DFT results

## LaSbP2 [Cm]
r2SCAN results
mean Bader basin volume (La): 21.3 Å³
mean Bader basin volume (Sb): 24.8 Å³
mean Bader basin volume (P): 26.5 Å³

## Ba3BiSc2O9 [P-3m1]
r2SCAN results
mean Bader basin volume (Ba): 22.6 Å³
mean Bader basin volume (Bi): 11.8 Å³
mean Bader basin volume (Sc): 8.2 Å³
mean Bader basin volume (O): 13.9 Å³

## Hf6CoGe2 [P-62m]
r2SCAN results
mean Bader basin volume (Hf): 16.9 Å³
mean Bader basin volume (Co): 19.9 Å³
mean Bader basin volume (Ge): 24.0 Å³

## ZrCu4Zn4 [I4/mmm]
r2SCAN results
mean Bader basin volume (Zr): 13.6 Å³
mean Bader basin volume (Cu): 14.2 Å³
mean Bader basin volume (Zn): 13.8 Å³

## Au2Sn2Sb [Cc]
r²SCAN+rVV10 results
mean Bader basin volume (Au): 24.7 Å³
mean Bader basin volume (Sn): 23.8 Å³
mean Bader basin volume (Sb): 26.4 Å³

## Hf2Ni3P3 [Pnma]
r2SCAN results
mean Bader basin volume (Hf): 12.7 Å³
mean Bader basin volume (Ni): 11.0 Å³
mean Bader basin volume (P): 16.9 Å³

## SrCa4Rh [Immm]
r2SCAN results
mean Bader basin volume (Sr): 40.7 Å³
mean Bader basin volume (Ca): 31.2 Å³
mean Bader basin volume (Rh): 63.6 Å³

## Bi4F15 [R-3c]
r2SCAN results
mean Bader basin volume (Bi): 14.3 Å³
mean Bader basin volume (F): 15.6 Å³